Calculated properties

AM05 gives Sr2Bi2O5 (space group Pnma) a theoretical largest gap near E_F of 2.373 eV and a theoretical E_gap (HOMO-LUMO) of 2.373 eV.

PBEsol predicts that YNbN2O (space group Ima2) has a calculated density of 6.120 g cm⁻³, a mean nearest-neighbour distance of 2.036 angstrom, a lattice parameter along the a axis of 7.770 angstrom, a unit-cell parameter b of 5.595 angstrom, a cell parameter along the c axis of 5.638 angstrom and a mean nearest-neighbour (NN) distance of niobium for a coordination number of 6 of 2.055 angstrom.

SevenNet-l3i5+D3(BJ) (machine-learned potential) gives Au4SiO4 (space group P42/n) (remark: doubtful: it relaxed to a cell whose proportions differ from the given one's by over 8%) a ΔE_f of -0.73 eV per atom.

mBEEF gives a (001)-oriented film of Hf4VC5 (slab thickness ca. 11 Å, Miller indices {100} in the underlying cubic lattice, Si substitution at the outermost C positions) (remark: doubtful) a DOS near E_F (about ±0.2 eV) of 0.455 states/eV per atom.